Calculated properties

1. KSc₁₂Mg₁₂B₄₂ in P6/mmm, hexagonal: r²SCAN+rVV10 magnetic moment 0.00 μB/atom
2. LiZr₂Sn₃SbO₁₃ in P2₁, monoclinic: HSE06 magnetic moment 0.00 μB/atom
3. Na₃VO₄ in Imma, orthorhombic: r2SCAN magnetic moment 0.00 μB/atom
4. Th₃Pt₃Sb₄ in I4̄3d, cubic: r2SCAN magnetic moment 0.00 μB/atom
5. melilite-type Sr₂ZnGe₂O₇: r2SCAN magnetic moment 0.00 μB/atom
6. LiYS₂ in Pmmn, orthorhombic: r²SCAN+rVV10 magnetic moment 0.00 μB/atom
7. TaPt₃ in Pmmn, orthorhombic: r2SCAN magnetic moment 0.00 μB/atom
8. La₂HfRuO₆ in P2₁/c, monoclinic: r2SCAN magnetic moment 0.00 μB/atom
9. Zr2O in I41/amd: r2SCAN magnetic moment 0.00 μB/atom
10. LiCa₂Si₃ in P6/mmm, hexagonal: PBEsol magnetic moment 0.00 μB/atom
11. Cu₁₉As₂ in P3̄, trigonal: r2SCAN magnetic moment 0.00 μB/atom
12. ordered Cs₀.₅K₁.₅Se₀.₅S₀.₅ in R3̄m, rhombohedral: HSE06 magnetic moment 0.00 μB/atom